| Formula | Symmetry | Theory | Formation energy per atom [eV per atom] |
|---|---|---|---|
| Cr5Te4Se4 | #12 | r2SCAN meta-GGA | -0.6 |